{"compound": "C7H6CuIN4", "space_group": "C2", "method": "r2SCAN + spin-orbit coupling", "remark": "The undoped crystal's own electrons and holes change the coefficient by 10 μV/K or more up to 10¹⁸ per cm³ at 900 K, and the second set's often at heavier doping and lower temperature too. Those values hang on the gap, and on giving electrons and holes the same relaxation time. r2SCAN usually makes a gap too narrow. HSE06 gives these bands a gap of 2.79 eV; The holes are so heavy that they may hop rather than move in bands, which the calculation assumes", "intrinsic conductivity per unit relaxation time (σ/τ) at T = 900 K [×10¹⁸ per Ω m s]": 0.00023}